First-principles data

Formula	System	Theory	Remark	Result
the reaction Mo(NH2)F* + H* → Mo(NH2)* + HF* on Mo/N-terminated β-Mo2N(001)	-	optB88-vdW//rev-vdW-DF2	this method puts whole depositions too far uphill	reaction energy E$_{rxn}$, non-interacting separate adsorbates 2.27 eV
amorphous SiO$_{2}$ surface bearing 4.1 OH groups per nm²	reaction Ru(PhEt)(Et-chd) → Ru(PhEt)* + Et-chd (with further changes of bonds; Ru(PhEt)(Et-chd) = (1-ethyl-1,4-cyclohexadiene)(ethylbenzene)ruthenium), 1.45 nm² supercell	r2SCAN+rVV10	not checked against measurements; one patch of a glass that a learned potential made; other bonds change too; the slab has a lower form	ΔE$_{rxn}$ (separated reactants → separated products) 0.79 eV
clean molybdenum (110) surface	reaction MeSH → CH3S* + H* (by C-H scission; MeSH = methanethiol), 1.12 nm² supercell	rev-vdW-DF2//r2SCAN+rVV10	not checked against measurements	E(adsorbed products) − E(separated reactants), with the surface annealed -2.05 eV
decomposition of surface-bound CCCHO to surface-bound CHCC and oxygen adatom on Cu(111)	-	RPBE//rev-vdW-DF2	not checked against measurements	reaction energy E$_{rxn}$, non-interacting separate adsorbates 1.04 eV
clean ruthenium (0001) surface	reaction MoO2Cl2 → MoO2Cl* + Cl* at a full inhibitor layer of bis(dimethylamino)dimethylsilane (bound by SiMe2(NMe2)2 → SiC6H17N2* + ½ H2; 1.9 per nm²), 1.57 nm² supercell	optB88-vdW//r2SCAN+rVV10	not checked against measurements; the inhibitors move aside, over an unknown barrier	ΔE$_{rxn}$ (separated reactants → adsorbed products) -2.45 eV
hydrogenated amorphous silicon carbonitride (a-SiCN:H, 39 at.% H, Si$_{36}$N$_{22}$C$_{28}$H$_{54}$ cell)	reaction Si-N + HCl → Si-Cl + H-N of one molecule with one Si-N bond, lowest obtained in a survey of bonds of the same type	PBE0-D3(BJ) on r2SCAN+rVV10 geometries	the same calculation in r2SCAN+rVV10 missed its lab check on reaction energies; the glass is a bond-switching model	E(product) − E(empty glass) − E(free molecule) -1.70 eV
hydroxylated monoclinic HfO2(-111), with 2.3 terminal OH and 2.3 bridging OH per nm²	reaction O-Hf(NMe2)3* + O → O-Hf(NMe2)2(NMeCH2)* + OH (hydrogen abstraction by a radical; following O-H* + Hf(NMe2)4 → O-Hf(NMe2)3* + HNMe2; the grafted Hf is bonded to two O of the surface), 1.31 nm² cell	HSE06-D3(BJ)//r2SCAN+rVV10	not checked against measurements	ΔE$_{rxn}$ from the separated reactants to the separated products -0.63 eV; overall reaction energy at the best site found, separated reactants to separated products -0.70 eV
Si(110), with one H on each top Si atom	reaction Si-H* + SiCl4 → Si-SiCl3* + HCl, 1.25 nm² cell	optB88-vdW//r2SCAN+rVV10	not checked against measurements	ΔE$_{rxn}$ (separated reactants → adsorbed products) 0.34 eV; ΔE$_{rxn}$ (separated reactants → separated products) 0.60 eV; energy cost of desorbing the volatile by-product 0.26 eV
H-covered 4H-SiC(0001) with bilayer steps, apart from the reacting sites	reaction CH3* + H* → CH2* + H2(g) (elimination from an adsorbed fragment; the group's H leaves with the other site's H) at an atom of a step's edge and the lower terrace's nearest (C-CH3 and Si-H), 2.62 nm² surface cell	ωB97M-V//r2SCAN+rVV10	not checked against measurements	reaction energy to the separated products 2.12 eV; energy of reaction to the adsorbed products (desorption not included) 2.06 eV; energy needed to release the adsorbed product into the gas phase 0.06 eV
decomposition of surface-bound CH$_{3}$CHC to surface-bound CH$_{2}$CHC and hydrogen adatom on Rh(111)	-	r2SCAN+rVV10//rev-vdW-DF2	not checked against measurements; the slab's lower magnetic state isn't used	reaction energy E$_{rxn}$, non-interacting separate adsorbates 0.00 eV
CH$_{3}$_ads → CH$_{2}$_ads + H_ads step on the Ru/Si-terminated surface of CsCl-type RuSi(110)	-	rev-vdW-DF2	not checked against measurements	reaction energy E$_{rxn}$, non-interacting separate adsorbates 0.42 eV
TiN(100) (clean surface)	reaction RuCp2 → Ru(C5H5)* + C5H5* (RuCp2 = bis(cyclopentadienyl)ruthenium), 1.16 nm² supercell	optB88-vdW//r2SCAN+rVV10	not checked against measurements	ΔE$_{rxn}$ (separated reactants → adsorbed products) -1.66 eV
decomposition of surface-bound SiH$_{2}$ to surface-bound SiH and hydrogen adatom on Ir(111)	-	RPBE//rev-vdW-DF2	not checked against measurements	reaction energy E$_{rxn}$, non-interacting separate adsorbates -0.83 eV
surface reaction CH$_{2}$NCH_ads → CH$_{2}$N_ads + CH_ads on tetragonal MoSi$_{2}$(112), Si termination	-	optB88-vdW//rev-vdW-DF2	not checked against measurements; the surface itself rearranges	reaction energy E$_{rxn}$, non-interacting separate adsorbates -0.64 eV
reaction AlH2(acac)* → AlH(acac)* + H* on Al/Sc-terminated Al3Sc(111)	acac: acetylacetonate	rev-vdW-DF2	this method puts whole depositions too far uphill	reaction energy E$_{rxn}$, non-interacting separate adsorbates -0.26 eV
bond-breaking step that turns adsorbed SiClF into adsorbed SiF plus chlorine adatom on Co/Si-terminated CoSi(100)	-	RPBE//rev-vdW-DF2	not checked against measurements	reaction energy E$_{rxn}$, non-interacting separate adsorbates 0.12 eV
porous organosilicate glass (SiCOH) with two methyl groups to three Si (modelled as Si27C18O45H54)	reaction Si-O + H2O → Si-OH + H-O of one molecule with one Si-O bond, at one 1.61 Å bond picked for a low transition state, with the attacked Si bonded to 4 O, and the leaving O to 2 Si at an angle of 148° to the bond	r2SCAN+rVV10	this method missed its lab check on reaction energies; the glass is a bond-switching model	E(product) − E(empty glass) − E(free molecule) -0.24 eV
otherwise hydrogen-covered silicon (001)-(2×1) surface	reaction BH3(g) → BH2* + H* (dissociative adsorption; BH2 goes to the Ge atom and H to the Si atom) at the two atoms of one dimer (bare Si and bare Ge), 2.36 nm² surface cell	RPBE//r2SCAN+rVV10	not checked against measurements; other bonds change too	reaction energy relative to the separated reactants -1.60 eV